Computed values

compound; space group; functional; volume [Å^3/atom]
Zr₄Au₄AlGa₃; #215; MACE-MPA-0 (machine-learned potential); 21.0
Ta₂W₂C₃Si; #12; PBEsol; 12.1
LaPtAs; #109; PBEsol; 22.1
Ta2NiSi2; C2/m; MACE-MPA-0 (machine-learned potential); 14.0